Calculated properties

According to PET-OMAD-S (machine-learned potential), SnGe₅SiC (Pm) has a formation energy of 0.23 eV/atom.

At the DFT-LDA level, HgGa2Se2 (R-3m) (remark: doubtful: it relaxed to a cell whose proportions differ from the given one's by over 8%) shows a formation energy of -0.33 eV/atom.

According to rVV10, FeTaTeSe2 (Pm) (remark: not the ground state) has a formation energy of -0.40 eV/atom.

According to PET-OMAD-S (machine-learned potential), Ca2Au3Ga (Pmm2) has a formation energy of -0.68 eV/atom.

According to DFT-LDA, CaZn₂SO₆ (R3̄) (remark: doubtful: it includes the strain energy of another functional's geometry) has a formation energy of -1.86 eV/atom.

According to r²SCAN, Sc2Se2Te (Immm) has a formation energy of -1.78 eV/atom.

According to HSE, CoCuSn₄ (P4/mmm) (remark: doubtful: it includes the strain energy of another functional's geometry) has a formation energy of 0.10 eV/atom.

At the vdW-DF3-opt2 level, Ga₂AlPSb₂ (P3m1) (remark: doubtful: it includes the strain energy of another functional's geometry) shows a formation energy of -0.16 eV/atom.

At the PET-OMAD-S (machine-learned potential) level, Al3PAsSb (P3m1) shows a formation energy of -0.32 eV/atom.

According to PET-MAD-S 1.6 (machine-learned potential), ordered SnS₀.₂₅Se₀.₅Te₀.₂₅ (P4mm) has a formation energy of -0.36 eV/atom.

At the r²SCAN+SOC level, MgZr₄Cu (P4/mmm) shows a formation energy of -0.07 eV/atom.

At the PET-MAD-S 1.6 (machine-learned potential) level, Mg2Sn3S3Se2 (R-3m) shows a formation energy of -0.84 eV/atom.

At the DFT-LDA level, KTlH2Cl4 (I422) shows a formation energy of -1.19 eV/atom.

According to SCAN+rVV10, HfZr2Se6 (P-31m) has a formation energy of -1.51 eV/atom.

According to vdW-DF3-opt1, RbMg₃ZnPAs₂ (Pmm2) has a formation energy of -0.62 eV/atom.

According to LDA+SOC, Ti₆AgSn (P6̄m2) (remark: doubtful: it includes the strain energy of another functional's geometry) has a formation energy of -0.14 eV/atom.

According to DFT-LDA, HfPt (P4/nmm) (remark: doubtful: it includes the strain energy of another functional's geometry) has a formation energy of -0.88 eV/atom. When HfPt (phase not stated) is measured, the formation enthalpy is -226.7 kJ/mol (crystal structure not reported).

At the DFT-LDA level, Al4NP2As (Pm) (remark: doubtful: it includes the strain energy of another functional's geometry) shows a formation energy of -0.66 eV/atom.

According to PET-OMat-S (machine-learned potential), In₂AlNSb₂ (P3m1) has a formation energy of 0.06 eV/atom.

According to r²SCAN+D3(BJ), InSbTe₂Se (P2₁/m) has a formation energy of -0.19 eV/atom.

At the vdW-DF level, In4SSe5 (C2/m) (remark: doubtful: it includes the strain energy of another functional's geometry) shows a formation energy of -0.44 eV/atom.

According to GGA-PBEsol, K2PbHgCl6 (R3) has a formation energy of -1.36 eV/atom.

According to rev-vdW-DF2, Hf₂SiS₆ (P3̄1m) has a formation energy of -1.29 eV/atom.

At the DFT-LDA level, ScAl₂B₂N₅ (Imm2) (remark: doubtful: it includes the strain energy of another functional's geometry) shows a formation energy of -1.30 eV/atom.